Simulation summary

DFT-r2SCAN gives NbMo (space group P4/nmm, #129) a real dielectric function ε1(633 nm) of -3.9 and an imaginary part of the dielectric constant at a wavelength of 633 nm of 27.
DFT-r2SCAN predicts that ScRhAgIn (space group F-43m) has a real dielectric function ε1(633 nm) of -0.08 and an imaginary part of the dielectric constant at a wavelength of 633 nm of 11.
DFT-r2SCAN predicts that Y6C3TeS2 (space group C2/m) has a real dielectric function ε1(633 nm) of 9.0 and an imaginary part of the dielectric constant at a wavelength of 633 nm of 7.8.
DFT-r2SCAN gives Sc4NiPt2Zn (space group R-3m) a real dielectric function ε1(633 nm) of -2.3 and an imaginary part of the dielectric constant at a wavelength of 633 nm of 7.0.
DFT-r2SCAN gives MgHf₂Mo (space group P4/mmm, #123) a real dielectric function ε1(633 nm) of 0.87 and an imaginary part of the dielectric constant at a wavelength of 633 nm of 20.
DFT-r2SCAN gives Sr3Pd2P4 (space group C2/m) a real dielectric function ε1(633 nm) of 6.2 and an imaginary part of the dielectric constant at a wavelength of 633 nm of 8.5.
DFT-r2SCAN predicts that Sr₂Cu₂In (space group Immm, #71) has a real dielectric function ε1(633 nm) of -9.9 and an imaginary part of the dielectric constant at a wavelength of 633 nm of 8.9.
DFT-r2SCAN gives Co₃Rh (space group Pmm2, #25) a real dielectric function ε1(633 nm) of -9.1 and an imaginary part of the dielectric constant at a wavelength of 633 nm of 34.